| formula | space group | functional | theoretical widest gap near the Fermi level [eV] | theoretical gap between filled and empty levels [eV] |
|---|---|---|---|---|
| Sn5O6 | P21/c | rVV10 | 1.798 | 1.798 |